According to optPBE-vdW, the (010) Ba<sub>3</sub>LaO<sub>4</sub> surface (Pmn2<sub>1</sub>) (7.6 Å thick) has a density of states N(E) averaged over approximately E<sub>F</sub> ± 0.2 eV of 0.301 states/eV per atom. At the HSE06 level, the (001) Sc<sub>2</sub>ZrN<sub>3</sub> surface (Immm) (19.1 Å thick) shows a density of states N(E) averaged over approximately E<sub>F</sub> ± 0.2 eV of 0.207 states/eV per atom.